With r2SCAN+rVV10, we obtain for monoclinic GdNO5H2 (space group P21) a mean Gd spin moment together with the spin it induces in its surroundings of 7 Bohr magnetons.
With r2SCAN, we obtain for rhombohedral CoBa4I2O12 (space group R-3m) a mean Co spin moment together with the spin it induces in its surroundings of 3 Bohr magnetons.
With r2SCAN, we obtain for tetragonal ZnCoSr2N (space group P4/mmm) a mean Co spin moment together with the spin it induces in its surroundings of 0.89 Bohr magnetons.
With r2SCAN, we obtain for monoclinic ZrMnSrN3 (space group P21/m) a mean Mn spin moment together with the spin it induces in its surroundings of 3.17 Bohr magnetons.
Calculations on trigonal CrPtYO6 (space group P-31c) with r2SCAN yield a mean Cr spin moment together with the spin it induces in its surroundings of 1 Bohr magnetons.
Calculations on L12 La3In (space group Pm-3m) with r2SCAN yield a mean La spin moment together with the spin it induces in its surroundings of 0.34 Bohr magnetons.
Calculations on inverse trirutile Cr2TeO6 with r2SCAN yield a mean Cr spin moment together with the spin it induces in its surroundings of 2.93 Bohr magnetons.
Calculations on orthorhombic V2PaGaO8 (space group Cmmm) with r2SCAN yield a mean V spin moment together with the spin it induces in its surroundings of 1 Bohr magnetons.